{"formula": "Fe2ZrIn", "sg": "Pmma, #51", "xc": "r²SCAN", "formation energy [eV per atom]": -0.16}